First-principles data

TPSS gives CdPbSTe (R3m) an electron effective mass m* of 0.18 m0.